Crystal  Symmetry  System  Theory  Volume [Å³/atom]
Cu2AgRu3  P4/mmm  -  PET-OMAD-S (machine-learned potential)  13.4
L12 CdPt3  -  -  PET-MAD-S 1.6 (machine-learned potential)  16.1
PbGe13  I-4m2  -  DFT-r2SCAN  24.0
Al4N3P  Pm  +3% (001) biaxial strain  PET-OMAD-S (machine-learned potential)  13.0